compound & symmetry & system & method & remark & result \\
\hline
Zr$_3$Cr$_8$Al & P3m1 & neutral Cr vacancy defect (site 2 of 4), 36-atom cell, from the pure elements & mBEEF & doubtful: it includes the strain energy of another functional's geometry & formation energy E$_f$ 1.7 eV \\
Ag6Cu & R-3m & (11-20) surface, 4.3 Å film & HISS & doubtful & density of electronic states g(E) within roughly 0.2 eV on either side of the Fermi level 0.329 states/eV per atom \\
CoCu3Al6 & P3m1 & (11-20) surface, 4.1 Å film & HSE & - & work function φ 4.6 eV \\
NaSrBi & P-62m & (10-10) surface, 21.6 Å film & TASK & - & E$_{vac}$ − E$_{VBM}$ 2.7 eV \\
TaNb$_5$ & F-43m & - & MACE-MPA-0 (machine-learned potential) & - & atomic volume 19 A^3/atom \\
Nb5Pd4As4 & I4/m & (110) surface, 14.8 Å film & HSE & - & work function φ 4.2 eV \\
SrVSi2O7 & Cmcm & P substituting for O (site 4 of 4), 1 in 28 & vdW-DF2 & doubtful: it includes the strain energy of another functional's geometry & energy of substitution 6.4 eV \\
Sn$_4$Bi$_2$P & R-3m & - & TM & doubtful: it includes the strain energy of another functional's geometry & formation enthalpy 0.0 eV per atom \\